Simulation summary

We ran DFT (PBEsol) on NiSi₂Zr(100) surface (Pmn2₁, No. 31) (7.7-Å-thick slab) and found that its density of states within about 0.2 eV of the Fermi energy is 0.355 states/eV per atom.

We ran r²SCAN+SOC on thorium digermanide(110) surface (I4₁/amd, No. 141) (7.1-Å-thick slab) and found that its density of states within about 0.2 eV of the Fermi energy is 0.444 states/eV per atom.

When a slab cut parallel to the (100) plane of nickel monosilicide (roughly 8 Å in thickness, outermost Si sites occupied by Ge) is calculated with DFT-LDA, the density of states within about 0.2 eV of the Fermi energy is 0.558 states/eV per atom.

We ran DFT-LDA on L11 CoPt(112̄0) surface (6.7-Å-thick slab) and found that its density of states within about 0.2 eV of the Fermi energy is 1.381 states/eV per atom, its spin polarization around the Fermi energy is -62.86 % and its highest spin magnetic moment among all atomic sites is 1.966 μ_B.